Compound  Space group  Functional  Remark  Formation energy [eV per atom]
intermetallic Cs₄Au₃Ag  Pmm2, #25  PBEsol  -  -0.15
BaPdSiGe₂  I4mm, #107  LDA  -  -0.62
ordered GaP₀.₈As₀.₂  R3m, #160  r²SCAN  -  -0.51
In2IBr  C2/m  r²SCAN  doubtful: it includes the strain energy of another functional's geometry  -0.69
cadmium zinc tin selenide (CdZnSnSe₄)  I4̄, #82  r²SCAN  -  -0.63
indium bismuth sulfide (InBiS₄)  P2/c, #13  PBEsol+D3(BJ)  doubtful: it includes the strain energy of another functional's geometry  -0.34
AlIn3N2PAs  Cm  HSE06  -  -0.12
ordered Mg₀.₇₅Hg₀.₂₅Se  P4̄3m, #215  r²SCAN  -  -1.16